a collision-limit estimate on CCSD(T)//PBE0-D3(BJ) run on gas-phase reaction PtMe2(PMe3)2 → PtMe(PMe3)2 + Me (remark: not checked against measurements) finished: upper-limit estimate of log10(k_∞ / s⁻¹) at T = 200 °C = -11.5, upper-limit estimate of log10(k_∞ / s⁻¹) at T = 300 °C = -6.1, upper-limit estimate of log10(k_∞ / s⁻¹) at T = 400 °C = -2.3
a collision-limit estimate on r2SCAN-D4//PBE0-D3(BJ) run on the gas-phase reaction WF5(NCO) → WF5 + NCO (remark: not checked against measurements) finished: upper-limit estimate of log10(k_∞ / s⁻¹) at T = 200 °C = -23.0, upper-limit estimate of log10(k_∞ / s⁻¹) at T = 300 °C = -15.5, upper-limit estimate of log10(k_∞ / s⁻¹) at T = 400 °C = -10.3